| Crystal | Symmetry | Case | Method | Result |
|---|---|---|---|---|
| BaIrNiCu | R3m | - | rMS-RPBEl | density of states within about 0.2 eV of the Fermi level 0.597 states/eV per atom; mean Fermi velocity 2.786 10⁵ m/s |
| Ca2Rh3Pt | R-3m | Ag substituting for Rh, 1 in 12 | r2SCAN meta-GGA | substitution energy 0.21 eV |